Calculated properties

rhombohedral Fe4Mn3 (R3m, no. 160) | DFT (r2SCAN) (remark: not the ground state) | electronic density of states near the Fermi level (within about 0.2 eV): 0.780 states/eV per atom | electron spin polarization in an energy window around EF: -60.53 %
monoclinic Au5Hf (C2/m, no. 12), (100) slab, 17.6-Å-thick slab | DFT (r2SCAN) (remark: doubtful) | electronic density of states near the Fermi level (within about 0.2 eV): 0.381 states/eV per atom
orthorhombic SnZr2 (Pnma, no. 62), (001) slab, 9.1-Å-thick slab | DFT (LDA) | electronic density of states near the Fermi level (within about 0.2 eV): 1.153 states/eV per atom
CuIr2Nb, (100) film, thickness ≈ 8 Å, indexed as {110} in the underlying tetragonal cell, Ag substituted for the outermost Cu | vdW-DF3-opt1 | electronic density of states near the Fermi level (within about 0.2 eV): 0.828 states/eV per atom
gadolinium diboride, (11-20) film, ca. 8 Å thick | HISS | electronic density of states near the Fermi level (within about 0.2 eV): 0.256 states/eV per atom | electron spin polarization in an energy window around EF: -9.18 % | maximum site-projected spin moment: 7.126 μ_B
tetragonal Al5Co4V (P4/mmm, no. 123), (101) slab, 11.0-Å-thick slab | DFT (r2SCAN) (remark: doubtful) | electronic density of states near the Fermi level (within about 0.2 eV): 0.370 states/eV per atom | electron spin polarization in an energy window around EF: 15.14 % | maximum site-projected spin moment: 1.736 μ_B
monoclinic SnY4Te4 (C2/m, no. 12) | r2SCAN+SOC | electronic density of states near the Fermi level (within about 0.2 eV): 0.079 states/eV per atom
tetragonal AgAuSc (I4mm, no. 107), (110) slab, 5.0-Å-thick slab | r2SCAN+SOC | electronic density of states near the Fermi level (within about 0.2 eV): 0.789 states/eV per atom
hexagonal ZrSc3 (P-6m2, no. 187), (11-20) slab, 4.9-Å-thick slab | DFT (LDA) | electronic density of states near the Fermi level (within about 0.2 eV): 1.698 states/eV per atom
monoclinic Nb2ZrTe6 (C2/m, no. 12), sheet, 2L | r2SCAN+D3(BJ) (remark: doubtful: the cells may differ in a second way, such as a distortion that only some of them made, so their differences needn't come from the stated change) | electronic density of states near the Fermi level (within about 0.2 eV): 0.652 states/eV per atom
Au5Zn2Al2 (C2/m), (001) surface, 5.2 Å film | HSE12s | electronic density of states near the Fermi level (within about 0.2 eV): 0.251 states/eV per atom
rhombohedral Y2TeS (R3m, no. 160), (11-20) slab, 9.9-Å-thick slab | BLYP | electronic density of states near the Fermi level (within about 0.2 eV): 0.704 states/eV per atom
orthorhombic PdIrGe2 (Pmn2_1, no. 31) | DFT-PBEsol | electronic density of states near the Fermi level (within about 0.2 eV): 0.183 states/eV per atom | Hill-averaged shear modulus GH: 79.92 GPa | aggregate Young's modulus Y (VRH): 208.2 GPa | Voigt-Reuss-Hill Poisson ratio ν_VRH: 0.303 | polycrystalline longitudinal sound velocity: 4.880 km s⁻¹ | isotropic aggregate VS: 2.596 km s⁻¹
monoclinic Zn2Zr4S (C2/m, no. 12), (100) slab, 4.4-Å-thick slab | DFT (r2SCAN) | electronic density of states near the Fermi level (within about 0.2 eV): 1.043 states/eV per atom
cubic RhNbTaTi (F-43m, no. 216) | HSEsol | electronic density of states near the Fermi level (within about 0.2 eV): 0.813 states/eV per atom | mean magnitude of the group velocity on the Fermi surface: 3.931 10⁵ m/s
monoclinic VMoWSe6 (Cm, no. 8) | DFT (LDA) | electronic density of states near the Fermi level (within about 0.2 eV): 0.501 states/eV per atom | maximum site-projected spin moment: 0.000 μ_B